Computed values

orthorhombic NiMnGeO4 [Imma, No. 74] / PBE+U / unit-cell parameter a 6.055 Å / unit-cell parameter b 11.97 Å / unit-cell parameter c 8.619 Å
MgPdF4 [Cmmm], +2% biaxial strain in the (010) plane / DFT (PBE) / unit-cell parameter a 6.878 Å / unit-cell parameter b 6.662 Å / unit-cell parameter c 3.450 Å / ρ 4.343 g/cm³ / nearest-neighbor distance averaged over all atoms 2.060 Å / shortest F–neighbor distance in the first coordination shell 2.009 Å
beta-Si3N4, biaxial ε_∥ = +1%, (10-10) plane / DFT (PBE) / average electron effective mass 0.49 m0 [lab value: Si3N4 (amorphous): electron mass = 0.5 m_e (film, approximate value)]
trigonal Cu5Ag2Co [P3m1, No. 156], -0.75% [1-100] uniaxial strain / EAM (force field) / atomic volume 13.4 Å^3/atom